Compound; System; Method; Remark; Result
Mo2N(001) (β phase, bare surface); "etch step *NH2 + *NH → *N + NH3(g) (NH3 forming from NH2 and a neighbouring NH; once the site has reacted with 3 HCl), periodic surface cell, 1.44 nm² in area"; transition-state theory on RPBE//r²SCAN+rVV10; "not checked against measurements; its electronic state is in doubt; r2SCAN+rVV10's magnetism here may be an artefact; the initial surface may have a lower form; the surface is metastable, as it has a lower form"; "log10 of the rate constant of crossing the barrier in s⁻¹ (25 °C) -11.9; log10 of the rate constant of crossing the barrier in s⁻¹ (250 °C) -1.0; log10 of the rate constant of crossing the barrier in s⁻¹ (600 °C) 4.9"
interstitial hydrogen near the interface between amorphous Al2O3 and monolayer MoS2; 2.4 Å from interface 1 in a-Al2O3, bonded to 1 O for q = +1 and to 1 H for q = -1; TASK; "one site in one model; the defect moves or rebonds away from this site; its depth differs with its charge; the same calculation in HSE06 missed its lab check"; effective correlation energy U (charge 0) -3.73 eV